Simulation summary

Crystal, Method, N(E) within ~0.4 eV of EF [states/eV per atom]
NaCl-type ScSb, PBE, 0.198